DFT results

Formula; Functional; Remark; Result
F-43m CdTe(100) on P3121 Te(10-10); r2SCAN+rVV10; -; "reversible work per unit area to separate the interface into two free surfaces 0.31 J/m²; shortest interatomic distance across the interface 3.05 Å; interfacial dipole shift 0.35 eV"
Cu(001) on a rhombohedral MoB2-type MoB2(01−12) substrate; r2SCAN+rVV10; -; "reversible work per unit area to separate the interface into two free surfaces 3.51 J/m²; work of adhesion W_ad (at most 2γ_metal) 3.51 J/m²; contact angle 43 degrees; metal–substrate distance 1.57 Å"
Cu(111)/LiTaO3(11-20) interface; r2SCAN+rVV10; this method failed a lab check: work of separation; work per unit area to separate the interface into two free surfaces 0.96 J/m²
P-6m2 WC(11-20) on P63/mmc MnTe(10-12); r2SCAN+rVV10; this method failed a lab check: work of separation; work per unit area to separate the interface into two free surfaces 2.40 J/m²
P-4m2 AlInAs2(100) [zincblende (110)] on P2/c ScNbO4(110); r2SCAN+rVV10; -; "work per unit area to separate the interface into two free surfaces 1.02 J/m²; shortest interatomic distance across the interface 1.79 Å; interface dipole potential step ΔV 0.86 eV"
Fm-3m CaF2(110) on P31c Si3N4(10-10); r2SCAN+rVV10; -; "work per unit area to separate the interface into two free surfaces 1.74 J/m²; shortest interatomic distance across the interface 1.62 Å; interface dipole potential step ΔV -1.29 eV"
I4/mmm Ca4P2O(110) on F-43m TiCoSb(110); r2SCAN+rVV10; -; "work per unit area to separate the interface into two free surfaces 1.24 J/m²; shortest interatomic distance across the interface 2.42 Å; interface dipole potential step ΔV -2.59 eV"
Nb3Sn(111)/TiSi(001) interface; r2SCAN+rVV10; -; "work per unit area to separate the interface into two free surfaces 3.59 J/m²; shortest interatomic distance across the interface 2.46 Å; work function difference (Nb3Sn minus TiSi) -0.25 eV"
Pt(111) on an In2O3(110) (bixbyite type) substrate; r2SCAN+rVV10; this method failed a lab check: a work of adhesion's change between two substrates; "reversible work per unit area to separate the interface into two free surfaces 1.75 J/m²; work of adhesion W_ad (at most 2γ_metal) 1.75 J/m²; contact angle 100 degrees"
SrSn2As2(0001)/Nb4AlC3(0001) interface; r2SCAN+rVV10; -; "work per unit area to separate the interface into two free surfaces 1.83 J/m²; shortest interatomic distance across the interface 2.74 Å; work function difference (SrSn2As2 minus Nb4AlC3) -0.93 eV"
Pm-3m HfRu(110) on C2/m Nb6C5(110); r2SCAN+rVV10; -; "work per unit area to separate the interface into two free surfaces 3.68 J/m²; shortest interatomic distance across the interface 2.09 Å; work function difference (HfRu minus Nb6C5) 1.07 eV"
TiW(100) [bcc (100)]/Sr4As2O(001) interface; r2SCAN+rVV10; this method failed a lab check: work of separation; work per unit area to separate the interface into two free surfaces 1.16 J/m²
tetragonal YSi2(001)/PrScO3(101) interface; r2SCAN+rVV10; this method failed a lab check: work of separation; work per unit area to separate the interface into two free surfaces 1.67 J/m²
I4/m Ti5Se4(110) on Pnma GeS(100); r2SCAN+rVV10; this method failed a lab check: work of separation; work per unit area to separate the interface into two free surfaces 0.57 J/m²
AgInSe2(110)/InAs(110) interface; r2SCAN+rVV10; -; "reversible work per unit area to separate the interface into two free surfaces 1.11 J/m²; shortest interatomic distance across the interface 2.53 Å; interfacial dipole shift 0.35 eV"
Cr2AlC(0001)/Li2AgSb(110) interface; r2SCAN+rVV10; this method failed a lab check: work of separation; work per unit area to separate the interface into two free surfaces 2.60 J/m²
Si2N2O(110)/AlF3(01-12) interface; r2SCAN+rVV10; -; "work per unit area to separate the interface into two free surfaces 0.96 J/m²; shortest interatomic distance across the interface 1.77 Å; interface dipole potential step ΔV 2.06 eV"
Cr(110) on a spinel-type MgGa2O4(001) substrate; r2SCAN+rVV10; this method failed a lab check: a work of adhesion's change between two substrates; "reversible work per unit area to separate the interface into two free surfaces 1.58 J/m²; work of adhesion W_ad (at most 2γ_metal) 1.58 J/m²; contact angle 120 degrees"
NiGe(011)/GaP(110) interface; r2SCAN+rVV10; this method failed a lab check: work of separation; work per unit area to separate the interface into two free surfaces 1.57 J/m²
Zr2InN(0001)/CaTe(100) interface; r2SCAN+rVV10; this method failed a lab check: work of separation; work per unit area to separate the interface into two free surfaces 1.38 J/m²
Sb2Te3(0001)/monoclinic BiVO4(010) interface; r2SCAN+rVV10; -; "work per unit area to separate the interface into two free surfaces 0.32 J/m²; shortest interatomic distance across the interface 3.12 Å; interface dipole potential step ΔV -0.49 eV"
AgCuS(010)/Si(110) interface; r2SCAN+rVV10; -; "work per unit area to separate the interface into two free surfaces 1.91 J/m²; shortest interatomic distance across the interface 2.14 Å; interface dipole potential step ΔV 0.26 eV"
ZrSi2(010)/Be2C(111) interface; r2SCAN+rVV10; this method failed a lab check: work of separation; work per unit area to separate the interface into two free surfaces 2.03 J/m²
Ru(0001) on a pseudobrookite-type Ta3N5(110) substrate; r2SCAN+rVV10; this method failed its lab check; "reversible work per unit area to separate the interface into two free surfaces 2.36 J/m²; work of adhesion W_ad (at most 2γ_metal) 2.36 J/m²; contact angle 106 degrees"